* La2AlSi in No. 38, (010) surface, 6.7 Å thick: PBEsol+SOC surface energy σ 1.2 J m⁻²
* TaWSi4 in No. 123, (110) surface, 11.4 Å thick: PBEsol surface energy σ 2.5 J m⁻²